Computed values

* a free-standing (100) film of 6 cation layers cut from polar orthorhombic (Pca21) ZrO2, polar axis c, 1×2 cell, bare, doped with 1 Mg for Zr and 1 O vacancy per 51 Å² cell, dopants in the middle layers: r2SCAN on r2SCAN+rVV10 geometries (remark: not checked against measurements; the doped film is only metastable; includes a rearrangement of a face) solution energy (taking up rock-salt MgO and giving off monoclinic ZrO2) 1.524 eV per Mg, magnitude of the change on doping in the vacuum-level step 0.17 eV